Computed values

1. Hf4ZrS5Se5 (P3m1): r2SCAN+D3(BJ) volume per atom 24 Å3/atom
2. Fr2K2OBr2 (I4/mmm), using the Fr2K2OI2 cell parameters: optPBE-vdW theoretical band-gap energy 0.9 eV